Crystal, Space group, System, Theory, Remark, Result, experiment
Al2Ga3As5, "Imm2, #44", -, LDA, -, calculated direct band gap 0.836 eV, "Al0.40Ga0.60As (alloy, F-43m): band gap = 1.92 eV (film, 296 K, band-edge photoluminescence peak energy, composition by AES)"
In4P2BiSb, "Pmm2, #25", "-1.5% uniaxial strain along [100], other dimensions held", r2SCAN, -, average nearest-neighbor distance 2.655 angstrom; shortest center-to-vertex distance in the Bi coordination polyhedron 2.842 angstrom; distance from bismuth to the furthest atom in its first coordination sphere 2.847 angstrom, -
LuNi4Ga2Al, R-3m, +0.5% biaxial strain in the (10-10) plane, r2SCAN, -, calculated bandgap energy 0.00 eV, -
TaPt6Sn, "P4/mmm, #123", -, PBEsol, without LO-TO splitting, maximum zone-center phonon frequency (no LO-TO splitting) 177 cm^-1, -
BaMn2Sn2, "I4/mmm, #139", -, PBEsol, -, cell length a 4.606 angstrom; lattice constant c 11.48 angstrom; density 6.606 g/cm3; average nearest-neighbor distance 2.862 angstrom, -
SrBiFeNbO6, R3, "-2.25% biaxial strain in the (0001) plane, other dimensions held", HSE06, -, net spin moment 0.40 μ_B/atom, -
Al2Te2S3, "C2/m, #12", -, PBEsol+D3, doubtful: it relaxed to a cell whose proportions differ from the given one's by over 8%, V/N 24.3 Å³ per atom, -
Mn5Pt, P-62m, -, SevenNet-l3i5 (machine-learned potential), -, polycrystalline shear modulus in the Voigt-Reuss-Hill approximation 74.23 GPa; Hill Young's modulus E_H 204.9 GPa; elastic stiffness c11 390.4 GPa; elastic stiffness c12 251.6 GPa; elastic stiffness c13 203.6 GPa; elastic stiffness c33 463.8 GPa, -
Ga6P4SbAs, C222, -, GFN1-xTB (tight binding), -, polycrystalline shear modulus in the Voigt-Reuss-Hill approximation 31.91 GPa; Hill Young's modulus E_H 82.26 GPa; Voigt-Reuss-Hill Poisson ratio ν_VRH 0.289; Vickers hardness (empirical model) 4.819 GPa; longitudinal wave velocity of the polycrystalline aggregate 4.993 km s⁻¹; shear sound speed (polycrystalline) 2.721 km s⁻¹, -
YTaN2O, "Pmc21, #26", at 5 GPa, HSE06, -, V/N 12.6 Å³ per atom, -
ZrPtSi, "Pnma, #62", "+2% uniaxial strain along [001], other dimensions held", r2SCAN, -, average nearest-neighbor distance 2.594 angstrom; shortest center-to-vertex distance in the Pt coordination polyhedron 2.503 angstrom; distance from platinum to the furthest atom in its first coordination sphere 2.558 angstrom, -
WMoAuAl5, "Pmm2, #25", -, HSE06, -, average DOS within approximately ±0.2 eV of the Fermi level 0.106 states/eV per atom; polycrystalline shear modulus in the Voigt-Reuss-Hill approximation 101.3 GPa; Hill Young's modulus E_H 252.3 GPa; Voigt-Reuss-Hill Poisson ratio ν_VRH 0.245; longitudinal wave velocity of the polycrystalline aggregate 5.966 km s⁻¹; shear sound speed (polycrystalline) 3.465 km s⁻¹, -
TiRu3Al5, "Imm2, #44", -, PBEsol, -, V/N 16.6 Å³ per atom, -
Sr3Zn2Sn2, "Immm, #71", -3% biaxial strain in the (001) plane, BEEF-vdW, -, V/N 31.1 Å³ per atom, -
Ba4PtTeI2, P2/m, -, MACE-MPA-0 (machine-learned potential), -, polycrystalline shear modulus in the Voigt-Reuss-Hill approximation 10.05 GPa; Hill Young's modulus E_H 24.69 GPa; Voigt-Reuss-Hill Poisson ratio ν_VRH 0.228; longitudinal wave velocity of the polycrystalline aggregate 2.293 km s⁻¹; shear sound speed (polycrystalline) 1.361 km s⁻¹; elastic Debye temperature θ_D 128.0 K, -
Co3Pt4Cu5, "P3m1, #156", -, EAM (force field), -, elastic stiffness c44 42.64 GPa; Voigt-Reuss-Hill Poisson ratio ν_VRH 0.368; longitudinal wave velocity of the polycrystalline aggregate 4.033 km s⁻¹; shear sound speed (polycrystalline) 1.842 km s⁻¹; elastic Debye temperature θ_D 264.6 K, -
Cd3SeTe2, C2, on the lattice of Hg3SeTe2, PET-OMAD-S (machine-learned potential), -, B_0 49 GPa, -
PbTi2SnO6, "Amm2, #38", -1.5% uniaxial strain along [100], SevenNet-l3i5 (machine-learned potential), -, V/N 14.3 Å³ per atom, -
C18H10Cl2, "P-1, #2", -, rVV10, doubtful: the cell isn't fully relaxed, m_h* (harmonic average over directions) 3.393 m_e, -
Pt4Co4Si3Ge, Pm, -, HSE06, doubtful: it includes the strain energy of another functional's geometry, E_form -0.51 eV/atom, -
Sc4Ir3, "R-3m, #166", +0.5% uniaxial strain along [11-20], r2SCAN, -, calculated bandgap energy 0.00 eV, -
Mg2MoInO6, "R3, #146", +1% biaxial strain in the (0001) plane, HSE06, -, highest spin magnetic moment among all atomic sites 0.874 Bohr magnetons; ΔE vs. the undeformed cell 2.126 meV atom⁻¹; average of the two in-plane principal stresses (tension taken as positive) 3.374 GPa, -
PdCu4Ag, "F-43m, #216", -, PBEsol, -, average DOS within approximately ±0.2 eV of the Fermi level 0.406 states/eV per atom, -
RbScTe2, R-3m, -, MS1, -, V/N 35.1 Å³ per atom, -
TaZnGa2, P4/mmm, -, r2SCAN, -, density 10.49 g/cm3; average nearest-neighbor distance 2.771 angstrom; cell length a 3.981 angstrom; lattice constant c 3.855 angstrom; mean distance between the gallium site and the 12 closest atoms 2.785 angstrom, -
LaRuZn4, F-43m, -, rVV10, -, B_0 93 GPa, -
PbSn2ZnTe4, "P2/m, #10", -, HSE06, doubtful: it includes the strain energy of another functional's geometry, E_form -0.28 eV/atom, -
BeSn2ZnTe4, "C2/m, #12", -, PBEsol, -, cell length a 14.03 angstrom; cell parameter along the b axis 4.101 angstrom; lattice constant c 7.180 angstrom; density 6.715 g/cm3; average nearest-neighbor distance 2.820 angstrom; conventional-cell β 100.2 °, -
MnFe8Pt3Pd4, "P4mm, #99", -, r2SCAN, -, elastic stiffness c13 142.0 GPa; elastic stiffness c33 250.6 GPa; elastic stiffness c44 100.1 GPa; highest spin magnetic moment among all atomic sites 3.566 Bohr magnetons; Voigt-Reuss-Hill Poisson ratio ν_VRH 0.314; longitudinal wave velocity of the polycrystalline aggregate 4.995 km s⁻¹, -
Ni3AuCu2Bi2, Amm2, -, r2SCAN, -, density 12.01 g/cm3; average nearest-neighbor distance 2.572 angstrom; cell length a 4.166 angstrom; cell parameter along the b axis 6.116 angstrom; lattice constant c 9.962 angstrom; mean distance between the bismuth site and the 12 closest atoms 2.907 angstrom, -
2H-GaSb, -, -, r2SCAN, -, polycrystalline shear modulus in the Voigt-Reuss-Hill approximation 33.14 GPa; Hill Young's modulus E_H 82.49 GPa; elastic stiffness c11 101.0 GPa; elastic stiffness c12 36.98 GPa; elastic stiffness c13 21.28 GPa, "GaSb (F-43m): shear modulus = 34 GPa (polycrystal, 298 K), Young's modulus = 85 GPa (polycrystal, 298 K)"
K2TaBr6, "Fm-3m, #225", -0.75% biaxial strain in the (001) plane, PBEsol, -, average DOS within approximately ±0.2 eV of the Fermi level 0.862 states/eV per atom; ΔE vs. the undeformed cell 0.257 meV atom⁻¹; average of the two in-plane principal stresses (tension taken as positive) -0.174 GPa, -